We ran HSE06 on Al1 Cd2 Li1 Te4 (space group I-42m) and found that its E_f is -0.73 eV/atom.